First-principles data

r2SCAN with HSE06 band edges predicts that O-site N (N$_{O}$) in La$_{2}$YRhO$_{6}$ (P2$_{1}$/c) (Wyck. 4e, frac. coords 0.37 0.21 0.06, defect's lowest-energy growth limit) has an energy of defect formation with the Fermi level at the gap centre of 3.13 eV.
r2SCAN with HSE06 band edges gives In vacancy in AgIn(SO4)2 (C2/m) (in the growth that favours it most) (remark: further charges may be stable) an energy of defect formation with the Fermi level at the gap centre of 0.90 eV.
r2SCAN with HSE06 band edges gives O-site F (F$_{O}$) in TiSn$_{2}$O$_{4}$ (P4$_{2}$/mbc) (Wyckoff site 8h, x = 0.1, y = 0.62, z = 0, growth conditions giving the lowest defect formation energy) an energy of defect formation with the Fermi level at the gap centre of 0.17 eV.
r2SCAN with HSE06 band edges gives Cd-site Li (Li$_{Cd}$) in Cu$_{2}$CdSnS$_{4}$ (Pmn2$_{1}$) (at the chemical potential limit most favorable to the defect) an energy of defect formation with the Fermi level at the gap centre of 0.29 eV.
r2SCAN with HSE06 band edges gives a H interstitial (H$_{i}$) in delta′-SrSiO$_{3}$ (at the chemical potential limit most favorable to the defect) an energy of defect formation with the Fermi level at the gap centre of 0.92 eV.
r2SCAN with HSE06 band edges gives a Bi vacancy defect (Vac$_{Bi}$) in Ba$_{2}$BiTaO$_{6}$ (C2/m) (at the chemical potential limit most favorable to the defect) (remark: The perfect crystal gains by a distortion that a defect or a carrier set off in another calculation, so it is probably unstable at 0 K, and these numbers are for the undistorted form) an energy of defect formation with the Fermi level at the gap centre of -1.90 eV.
r2SCAN with HSE06 band edges predicts that a native O interstitial (O$_{i}$) in BaSr$_{2}$O$_{3}$ (Immm) (at the chemical potential limit most favorable to the defect) (remark: further charges may be stable) has an energy of defect formation with the Fermi level at the gap centre of 1.09 eV.
r2SCAN with HSE06 band edges predicts that a Sn vacancy defect (Vac$_{Sn}$) in Cu$_{4}$SnP$_{10}$ (R3m) (at the chemical potential limit most favorable to the defect) (remark: further charges may be stable) has an energy of defect formation with the Fermi level at the gap centre of 2.26 eV.
r2SCAN with HSE06 band edges predicts that a Zr vacancy defect (Vac$_{Zr}$) in NaRhZrO$_{4}$ (Imma) (at the chemical potential limit most favorable to the defect) has an energy of defect formation with the Fermi level at the gap centre of 1.14 eV.
r2SCAN+rVV10 with HSE06 band edges gives Te-site F (F$_{Te}$) in h-GaTe (at the chemical potential limit most favorable to the defect) an energy of defect formation with the Fermi level at the gap centre of 1.58 eV.
r2SCAN+rVV10 with HSE06 band edges predicts that Mo-site Re (Re$_{Mo}$) in bulk Janus 3R-MoSeS (at the chemical potential limit most favorable to the defect) has an energy of defect formation with the Fermi level at the gap centre of 0.70 eV.
r2SCAN with HSE06 band edges predicts that Hf on Sr's site in SrHfO3 (Pnma) (in the growth that favours it most) has an energy of defect formation with the Fermi level at the gap centre of -1.27 eV.
r2SCAN with HSE06 band edges gives Zn vacancy in Cs3ZnH5 (I4/mcm) (in equilibrium with the phases into which the crystal would decompose) (remark: further charges may be stable) an energy of defect formation with the Fermi level at the gap centre of 1.76 eV.
r2SCAN+rVV10 with HSE06 band edges gives N-site C (C$_{N}$) in PNF$_{2}$ (Cmc2$_{1}$) (at the chemical potential limit most favorable to the defect) an energy of defect formation with the Fermi level at the gap centre of 2.83 eV.
r2SCAN+rVV10 with HSE06 band edges gives S-site Br (Br$_{S}$) in P$_{2}$S$_{7}$ (P2$_{1}$/c) (Wyck. 4e, frac. coords 0.45 0.1 0.62, defect's lowest-energy growth limit) an energy of defect formation with the Fermi level at the gap centre of 1.60 eV.
r2SCAN with HSE06 band edges predicts that Ge vacancy in chalcopyrite ZnGeP2 (I-42d) (in the growth that favours it most) (remark: further charges may be stable) has an energy of defect formation with the Fermi level at the gap centre of 1.98 eV.
r2SCAN with HSE06 band edges gives an As-on-P antisite (As$_{P}$) in Be$_{2}$Ge$_{2}$AsP$_{3}$ (C2) (4c site (0.25, 0.26, 0.77), most favorable growth conditions for this defect) an energy of defect formation with the Fermi level at the gap centre of 0.05 eV.
r2SCAN+rVV10 with HSE06 band edges predicts that K-site Sr (Sr$_{K}$) in K$_{2}$AgSb (Cmcm) (at the chemical potential limit most favorable to the defect) has an energy of defect formation with the Fermi level at the gap centre of 0.34 eV.
r2SCAN+rVV10 with HSE06 band edges predicts that Dy on Ag's site in BaAgTeF (P4/nmm) (in the growth that favours it most) has an energy of defect formation with the Fermi level at the gap centre of 3.84 eV.
r2SCAN with HSE06 band edges gives O-site N (N$_{O}$) in orthorhombic As$_{2}$O$_{5}$ (4a site at x = 0.21, y = 0.22, z = 0.25, in equilibrium with the competing phases the host would decompose into) an energy of defect formation with the Fermi level at the gap centre of 4.21 eV.
r2SCAN with HSE06 band edges predicts that O vacancy in Pb3ZrTi2O9 (Cm) (site 2a at 0.12 0 0.66, in the growth that favours it most) (remark: further charges may be stable) has an energy of defect formation with the Fermi level at the gap centre of 1.02 eV.
r2SCAN+rVV10 with HSE06 band edges predicts that Ag-site Sr (Sr$_{Ag}$) in Ag$_{2}$SnSe$_{3}$ (Imm2) (at the chemical potential limit most favorable to the defect) has an energy of defect formation with the Fermi level at the gap centre of 1.02 eV.
r2SCAN with HSE06 band edges predicts that Sn on Bi's site in DyBi2O4I (P4/mmm) (in the growth that favours it most) has an energy of defect formation with the Fermi level at the gap centre of 1.60 eV.
r2SCAN with HSE06 band edges predicts that a Cd vacancy defect (Vac$_{Cd}$) in Cd$_{2}$SnSiP$_{4}$ (I-4) (2c site (0, 0.5, 0.25), most favorable growth conditions for this defect) has an energy of defect formation with the Fermi level at the gap centre of 1.75 eV.
r2SCAN+rVV10 with HSE06 band edges gives Cu on Zn's site in Cu2ZnGeTe4 (I-4) (in the growth that favours it most) an energy of defect formation with the Fermi level at the gap centre of 0.02 eV.
r2SCAN+rVV10 with HSE06 band edges gives interstitial Au in RbAuBr4 (P21/c) (in equilibrium with the phases into which the crystal would decompose) (remark: further charges may be stable) an energy of defect formation with the Fermi level at the gap centre of 0.83 eV.
r2SCAN+rVV10 with HSE06 band edges gives a Sb vacancy defect (Vac$_{Sb}$) in cubic CsK$_{2}$Sb (at the chemical potential limit most favorable to the defect) an energy of defect formation with the Fermi level at the gap centre of 0.94 eV.
r2SCAN with HSE06 band edges predicts that a native Mg interstitial (Mg$_{i}$) in α-Mg$_{2}$V$_{2}$O$_{7}$ (at the chemical potential limit most favorable to the defect) (remark: further charges may be stable) has an energy of defect formation with the Fermi level at the gap centre of 0.73 eV.
r2SCAN with HSE06 band edges gives S-site F (F$_{S}$) in Ag$_{2}$ZnIn$_{2}$S$_{5}$ (Cm) (Wyckoff 2a (0.71, 0, 0.47), at the chemical potential limit that most favors the defect) an energy of defect formation with the Fermi level at the gap centre of 0.96 eV.
r2SCAN+rVV10 with HSE06 band edges gives Te-site N (N$_{Te}$) in GeNb$_{2}$Te$_{4}$ (P2$_{1}$/c) (Wyck. 4e, frac. coords 0.37 0.74 0.12, defect's lowest-energy growth limit) an energy of defect formation with the Fermi level at the gap centre of 2.72 eV.
r2SCAN with HSE06 band edges gives S on Zn's site in Zn3P2S8 (P-4n2) (site 4h at 0 0.5 0.02, in the growth that favours it most) (remark: further charges may be stable) an energy of defect formation with the Fermi level at the gap centre of 1.08 eV.
r2SCAN with HSE06 band edges predicts that a Ge vacancy defect (Vac$_{Ge}$) in Ca$_{3}$Ge$_{2}$P$_{4}$ (P2$_{1}$/c) (Wyck. 4e, frac. coords 0.21 0.63 0.03, defect's lowest-energy growth limit) has an energy of defect formation with the Fermi level at the gap centre of 1.50 eV.